DFT results

formula & space group & system & method & remark & atomic volume [A^3/atom] \\
\hline
cubic SnCoSb & F-43m, no. 216 & - & SCAN & - & 19 \\
Cd2STe & P-4m2 & +1.2% uniaxial strain along [100] & PET-MAD-S 1.6 (machine-learned potential) & - & 30 \\
TiFe4Au & F-43m & - & GGA-PBEsol & doubtful & 12 \\
tetragonal silver lanthanum molybdate & I-4, no. 82 & - & MACE-MPA-0 (machine-learned potential) & - & 15 \\
Sc4P3S & Cmmm & - & r2SCAN+SOC & - & 19 \\
orthorhombic GaScMgS4 & Imma, no. 74 & - & r²SCAN & - & 20 \\
cubic Cu4PtTi & F-43m, no. 216 & - & GGA-PBEsol & - & 12 \\
cubic PbMn & P2_13, no. 198 & - & GGA-PBEsol & - & 19 \\